Calculated properties

Q: What does DD-PBE0 give for F on O's site in amorphous InGaZnO4 (cooled at 270 K/ps) (at an O site originally bonded to Ga at 1.88 Å, In at 2.18 Å, Ga at 2.22 Å, In at 2.30 Å) (remark: a learned potential made the glass; not checked against measurements; one site in one model; may include the glass's own relaxation; includes a lasting rearrangement of the glass)?
A: The transition level below conduction band (+1/-1) is 0.03 eV.